Mn on Ca's site in SrCaSe2 in P4/nmm (in the growth that favours it most) was studied in r2SCAN+rVV10 with HSE06 band edges, where its formation energy with Fermi level in mid gap equals 0.65 eV.
Within r2SCAN + SOC, GeSe$_{3}$V in P2$_{1}$/m is found to have a magnetic anisotropy constant of 0.11 MJ/m³ and a magnetic anisotropy energy of 0.072 meV per magnetic atom.
CuInPt in P4/nmm was studied in r2SCAN, where its field gradient Vzz (Pt) equals -1.75 ×10²¹ V/m² and its field gradient's asymmetry (Pt) equals 0.00.
Holes in the valence band of La$_{2}$O$_{11}$Ti$_{4}$ in C2/c was studied in HSE06 + SOC, where its highest power factor over relaxation time (300 K) equals 13 ×10¹⁰ W/(m K² s), its highest power factor over relaxation time (600 K) equals 16 ×10¹⁰ W/(m K² s) and its highest power factor over relaxation time (900 K) equals 17 ×10¹⁰ W/(m K² s).
Within r2SCAN, Au-197 Moessbauer spectrometry of Au$_{2}$Ca$_{3}$Pb$_{3}$ in P$\bar{6}$2m is found to have a quadrupole splitting (Au) of 3.44 mm/s, a field gradient Vzz (Au) of 32.4 ×10²¹ V/m² and a field gradient's asymmetry (Au) of 0.00.
Within r2SCAN, Au-197 Moessbauer spectrometry of AuLaPdZn in R3m is found to have a quadrupole splitting (Au) of 2.21 mm/s, a field gradient Vzz (Au) of 20.9 ×10²¹ V/m² and a field gradient's asymmetry (Au) of 0.00.
Interstitial Ba in BaTiO3 in Amm2 (in the growth that favours it most) was studied in r2SCAN with HSE06 band edges (remark: By its imaginary polar vibration the perfect crystal would distort at 0 K, and these numbers are for the undistorted form), where its formation energy with Fermi level at valence band top (charge +2) equals 1.98 eV and its formation energy with Fermi level at valence band top (charge +1) equals 5.47 eV.
Within r2SCAN+rVV10 with HSE06 band edges, the point defect Mn$_\text{Sn}$ in As$_{22}$Ba$_{13}$Si$_{6}$Sn$_{8}$ in I$\bar{4}$2m (at the defect's most favorable μ limit) is found to have a formation energy with Fermi level in mid gap of 1.07 eV.
Within r2SCAN, CGe$_{3}$Mo$_{5}$ in P6$_{3}$/mcm is found to have a lowest plasmon of 22.27 eV.
Within r2SCAN+U shifted to the HSE06 gap, monoclinic trirutile CrO$_{6}$Ta$_{2}$ is found to have a direct absorption at 589 nm of 30 per μm.
FeMo$_{3}$Ta$_{4}$ in Pmmm was studied in r2SCAN, where its mean spins by Hirshfeld partitioning (Fe) equals 1.51 μB.
Within HSE06 + SOC, n-type conduction in B$_{2}$Hf$_{3}$Ir$_{5}$ in P4/mbm is found to have a Seebeck coefficient at 600 K (doping 1e+18 per cm³) of -1 μV/K, a Seebeck coefficient at 600 K (doping 1e+19 per cm³) of -1 μV/K, a Seebeck coefficient at 600 K (doping 1e+20 per cm³) of -1 μV/K and a Seebeck coefficient at 600 K (doping 1e+21 per cm³) of 0 μV/K.
Within r2SCAN with HSE06 band edges, the point defect Zn$_\text{i}$ in rutile O$_{2}$Sn in P4$_{2}$/mnm (remark: further charges may be stable) is found to have a transition level above valence band (+2/+1) of 2.74 eV, a transition level below conduction band (+2/+1) of 0.10 eV, a transition level above valence band (+1/0) of 2.81 eV and a transition level below conduction band (+1/0) of 0.02 eV.
IrMgZn in Imma was studied in r2SCAN, where its field gradient Vzz (Ir) equals -39.2 ×10²¹ V/m² and its field gradient's asymmetry (Ir) equals 0.30.
AlAu$_{2}$BaGa in I$\bar{4}$m2 was studied in r2SCAN, where its field gradient Vzz (Au) equals 6.66 ×10²¹ V/m² and its field gradient's asymmetry (Au) equals 0.02.
Within r2SCAN+rVV10, HgS$_{4}$SnTl$_{2}$ in I$\bar{4}$2m is found to have a field gradient's asymmetry (Tl) of 0.18, a field gradient Vzz (Hg) of -13.9 ×10²¹ V/m², a field gradient's asymmetry (Hg) of 0.00, a quadrupole coupling size (Hg) of 130 MHz and a highest NQR line (Hg) of 65.2 MHz.